{"compound": "triclinic SnKO₂", "space_group": "P-1", "method": "DFT (r2SCAN)", "mass loss as O₂ in the first decomposition step [%]": 4.2}